DFT results

Crystal  Symmetry  System  Functional  Volume [A^3/atom]
trigonal Au3Ca2In2Pd  No. 156  under 4 GPa  r²SCAN+SOC  20.7